DFT results

Task: estimate the band alignment in G0W0 (on r2SCAN's bands) result for the (100) Ba2SeO5 surface in I4mm (remark: a learned potential puts a cut that couldn't be used 0.16 J/m² lower).
Answer: ionisation energy by G0W0 at the most stable face 7.46 eV and electron affinity by G0W0 2.78 eV

Task: estimate the band alignment in G0W0 (on r2SCAN's bands) result for the (010) surface of AgMgGaTe3 in Cm.
Answer: ionisation energy by G0W0 at the most stable face 5.77 eV and electron affinity by G0W0 4.49 eV

Task: estimate the band alignment in G0W0 (on r2SCAN's bands) result for the (110) surface of Lu2Si2O7 in C2/m.
Answer: ionisation energy by G0W0 at the most stable face 9.19 eV and electron affinity by G0W0 at the most stable face 1.61 eV

Q: What does band alignment in G0W0 (on r2SCAN's bands) give for the (001) TiSn3O8 surface in Immm?
A: The ionisation energy by G0W0 at the most stable face is 8.73 eV and the electron affinity by G0W0 is 4.82 eV.

Task: estimate the band alignment in G0W0 (on r2SCAN's bands) result for the (101) orthorhombic InS surface.
Answer: ionisation energy by G0W0 at the most stable face 6.03 eV and electron affinity by G0W0 4.08 eV

Task: estimate the band alignment in G0W0 (on r2SCAN's bands) result for the (001) TbSeBr surface in Pmmn (remark: 4f levels left out).
Answer: ionisation energy by G0W0 at the most stable face 7.76 eV and electron affinity by G0W0 3.72 eV

Task: estimate the band alignment in G0W0 (on r2SCAN's bands) result for the (110) Ca3Ti2O7 surface in I4/mmm (remark: about 1.2 eV less on a face of like energy; the crystal distorts in a learned potential).
Answer: ionisation energy by G0W0 at the most stable face 7.17 eV and electron affinity by G0W0 3.26 eV

Q: What does band alignment in G0W0 (on r2SCAN's bands) give for the (101) KBaVO4 surface in Pnma (remark: about 0.9 eV less on a face of like energy)?
A: The ionisation energy by G0W0 at the most stable face is 7.33 eV and the electron affinity by G0W0 is 0.65 eV.